crystal & system & method & remark & result \\
\hline
CH$_3$C(N)NH on Al/Co-terminated CoAl(110) & - & rev-vdW-DF2 & - & shortest bond from adsorbate C to surface Co 2.05 Å; shortest bond from adsorbate N to surface Al 1.86 Å; shortest bond from adsorbate N to surface Co 1.89 Å; C-H bond length within the adsorbate 1.10 Å; C-C bond length within the adsorbate 1.50 Å; longest C-N bond length within the adsorbate 1.38 Å \\
product-side complex on the gas-phase ligand-exchange pathway from InCl$_3$ + Al(CH$_3$)$_3$ to In(CH$_3$)Cl$_2$ + Al(CH$_3$)$_2$Cl & 2S+1 = 1 & ωB97M-V//ωB97X-D3(BJ) & not checked against measurements & enthalpy at 298 K relative to the separated reactants -197.1 kJ/mol \\
polar orthorhombic (Pca21) Hf0.5Zr0.5O2 with Y on 12.5% of the cation sites and compensating vacancies on 3.12% of the O sites & (001) film at +2% biaxial strain, one quasi-random Hf14Zr14Y4O62 cell, single domain, axis 1 the long one and 3 along the polarization as counted from fluorite & r2SCAN+rVV10 & not checked against measurements & elastic constant C44 73 GPa; elastic constant C55 55 GPa; elastic constant C66 87 GPa \\
N vacancy with added F near the interface of pseudomorphic Al0.25Ga0.75N on GaN(0001) & depth 1.6 Å in the GaN, Ga-polar (0001) face against Al$_{0.25}$Ga$_{0.75}$N, interface 1 & r2SCAN & one site in one model; not checked against measurements & binding energy (positive if bound) relative to interstitial F 5.1 Å into the GaN (Fermi level at the VBM of GaN) 5.74 eV; binding energy (positive if bound) relative to interstitial F 5.1 Å into the GaN (Fermi level at mid-gap of GaN) 4.36 eV; binding energy (positive if bound) relative to interstitial F 5.1 Å into the GaN (Fermi level at the CBM of GaN) 2.55 eV \\